Formula & Space group & Case & Theory & Remark & Result \\
\hline
Si(001)-(2×1) with all other surface sites capped by H & - & reaction Ga(CH3)3(g) → Ga(CH3)2* + CH3* (dissociative adsorption) at the two atoms of one dimer (bare Ge and bare Ge), 2.36 nm² surface cell & r2SCAN+rVV10 & - & bond distance of the new Ga-Ge bond in the product state 2.43 angstrom; bond distance of the new C-Ge bond in the product state 1.97 angstrom \\
Al & Fm-3m & O-P pair (interstitial O and P on Al's site), 108-site supercell, 4.57 Å apart, sharing 1 host neighbour, O beside 4 Al & PBEsol on rescaled r2SCAN geometries & not checked against measurements; takes r2SCAN's k-mesh correction, which is too large for this functional & binding energy (positive for attraction) 0.040 eV \\
the gas-phase dissociative electron attachment e⁻ + MoO2Cl(NMe2) → MoOCl(NMe2) + O⁻ & - & - & PBE0-D3(BJ)//ωB97X-D3(BJ) & not checked against measurements; a ground state's spin is unsure & thermodynamic threshold (T = 0 K) 4.99 eV \\
H-transfer step from adsorbed CH3N(C)CH3 to the Cu(111) surface, CH3N(C)CH3* → CH3N(C)CH2* + H* & - & - & r2SCAN+rVV10//rev-vdW-DF2 & not checked against measurements & ΔE_r (each adsorbed species calculated separately) 1.08 eV \\
reaction Ru(acac)2(CO)2(g) + 10 SiHCl3(g) → RuSi(s) + 5 SiCl4(g) + 4 SiCl2(g) + 5 C2H2(g) + 2 CO(g) + 2 H2(g) + 2 HCl(g) + 4 H2O(g) & - & acac: acetylacetonate & ωB97M-V with measured sublimation enthalpies and rev-vdW-DF2's formation energy of the solid & this method missed its lab check & enthalpy of reaction at 298 K 17.55 eV \\
amorphous Si3N4 film surface with NH2 and NH site densities of 4.3 and 4.3 nm⁻², respectively & - & reaction [C4H10N]H* + RuO4 → [C4H10N]ORuO2(OH)* at a full inhibitor layer of butylamine (bound by BuNH2 → C4H11N*; 1.7 per nm²), less one molecule per cell,, 1.16 nm² supercell & r2SCAN+rVV10 & not checked against measurements; a higher saddle may lie on the way; a lower path may exist; an unconfirmed saddle; its edge-sharing tetrahedra may be unusually reactive; one patch of a glass that a learned potential made; the slab has a lower form & ΔE‡ relative to the separated reactants 0.04 eV \\
CCHCHCHCC(ads) → CHCHCHC(ads) + C2(ads) on Al3Ti(110) with Al termination & - & - & rev-vdW-DF2 & the barrier may be too low, as DFT didn't follow the whole path & breaking C–C bond length in the transition state 2.38 angstrom; imaginary frequency of the transition state (magnitude, rigid slab) 213 cm-1; total net Bader charge of the adsorbed species in the TS geometry -5.06 e; ZPE correction to E_a,fwd -0.07 eV \\
gas-phase reaction CH3CHNC(CH3)NC(CH2)CH3 → CH3C(CH2)NCCH3 + CH3CHN & - & - & PBE0-D3(BJ) & not checked against measurements & ΔH_r(T = 298 K) 322.6 kJ/mol; ΔS at 298 K and 1 bar 195 J/(mol K) \\